Calculated properties

Au2 Ca1 Y1 (space group P4/mmm)
functional: r2SCAN
wavelength at the reflectance minimum: 480 nm
reflectivity at the dip: 28 %

Ba6 F1 O5 (space group C2/m)
functional: r2SCAN
wavelength at the reflectance minimum: 680 nm
reflectivity at the dip: 0.0 %

Ca2Ni3 (space group Immm)
functional: r2SCAN
wavelength at the reflectance minimum: 410 nm
reflectivity at the dip: 45 %

In1 Ni1 Pt1 Ti1 (space group F-43m)
functional: r2SCAN
wavelength at the reflectance minimum: 570 nm
reflectivity at the dip: 46 %

Ag1 Bi1 Ca1 (space group P-62m)
functional: r2SCAN+rVV10
wavelength at the reflectance minimum: 430 nm
reflectivity at the dip: 49 %

N2 Ra2 Sr1 (space group P-3m1)
functional: r2SCAN+rVV10
wavelength at the reflectance minimum: 550 nm
reflectivity at the dip: 23 %

N8 Sc5 Zr3 (space group R-3m)
functional: r2SCAN
wavelength at the reflectance minimum: 550 nm
reflectivity at the dip: 1 %

Se5 Ta1 (space group Cmcm)
functional: r2SCAN+rVV10
wavelength at the reflectance minimum: 410 nm
reflectivity at the dip: 27 %

Hf2 Mn1 Pd1 (space group P4/mmm)
functional: r2SCAN
wavelength at the reflectance minimum: 490 nm
reflectivity at the dip: 47 %

Nb1 P1 Sr1 (space group P4/nmm)
functional: r2SCAN+rVV10
wavelength at the reflectance minimum: 730 nm
reflectivity at the dip: 35 %

V3Fe2Pt3 (space group Immm)
functional: r2SCAN
wavelength at the reflectance minimum: 660 nm
reflectivity at the dip: 55 %

Ga2 La3 Si4 (space group C2/m)
functional: r2SCAN
wavelength at the reflectance minimum: 470 nm
reflectivity at the dip: 42 %

Ir4 Sn4 Sr3 (space group I-43m)
functional: r2SCAN
wavelength at the reflectance minimum: 500 nm
reflectivity at the dip: 35 %

Ag1 Ca2 Sn2 (space group P4/mbm)
functional: r2SCAN
wavelength at the reflectance minimum: 460 nm
reflectivity at the dip: 42 %

Cu2 Zn1 Zr1 (space group P63/mmc)
functional: r2SCAN
wavelength at the reflectance minimum: 720 nm
reflectivity at the dip: 39 %

inverse perovskite La3SnN
functional: r2SCAN+rVV10
wavelength at the reflectance minimum: 420 nm
reflectivity at the dip: 40 %

Ge3 Rh1 Sr1 (space group I4mm)
functional: r2SCAN
wavelength at the reflectance minimum: 500 nm
reflectivity at the dip: 41 %

Mg3 Sc1 (space group P4/mmm)
functional: r2SCAN
wavelength at the reflectance minimum: 540 nm
reflectivity at the dip: 54 %

Ga3 Nb12 Sn1 (space group Pmmm)
functional: r2SCAN
wavelength at the reflectance minimum: 480 nm
reflectivity at the dip: 53 %

Ac1 Al2 Sc1 Zn2 (space group P-3m1)
functional: r2SCAN
wavelength at the reflectance minimum: 740 nm
reflectivity at the dip: 50 %

La1 Mg4 Zn2 (space group Cmmm)
functional: r2SCAN
wavelength at the reflectance minimum: 420 nm
reflectivity at the dip: 63 %

Ir6 La1 Si4 (space group P-6m2)
functional: r2SCAN
wavelength at the reflectance minimum: 740 nm
reflectivity at the dip: 45 %

ZrTi3Se8 (space group R-3m)
functional: r2SCAN+rVV10
wavelength at the reflectance minimum: 490 nm
reflectivity at the dip: 23 %

Ag3 Ga1 (space group Imm2)
functional: r2SCAN
wavelength at the reflectance minimum: 570 nm
reflectivity at the dip: 74 %